Computed values

- Al1 As1 Ga1 P1 in #160: N12-SX theoretical E_gap 2.21 eV